First-principles data

Calculations on zinc silicon nitride in P3m1, no. 156 with DFT (LDA) yield a calculated lowest direct bandgap of 1.103 eV.
With DFT-PBE, we obtain for Pt6Si2Ge in P-6 a mass density of 15.82 g/cm^3, an average nearest-neighbor distance of 2.482 Å, a lattice constant a of 6.602 Å, a lattice parameter c of 3.614 Å, a mean Ge–neighbor distance (9 nearest neighbors) of 2.691 Å and a mean Si–neighbor distance (9 nearest neighbors) of 2.560 Å.
With DFT-PBEsol, we obtain for Pd2BaPSb in P4mm, no. 99 a mean atomic volume of 22.5 Å3/atom.
With DFT-PBE, we obtain for GaAl3PSbAs2 in Amm2 a formation energy from the elements of -0.37 eV atom⁻¹.
Calculations on SnGe2SeTe2 in P3m1 with DFT (LDA) yield a lattice constant a of 4.149 Å and a lattice parameter c of 10.35 Å.
With DFT-PBE, we obtain for the (001) surface of Mg2AgCuAs2 in P-4m2 (19.9 Å film) a mean density of states in a window of roughly ±0.2 eV centred on E_F of 0.083 states/eV per atom.
With DFT (LDA), we obtain for Ag3CuCo4 in P-6m2, no. 187 a mean atomic volume of 12.6 Å3/atom.
With DFT-PBEsol, we obtain for Cd3S2Se in P-3m1, no. 164 a mean atomic volume of 20.5 Å3/atom.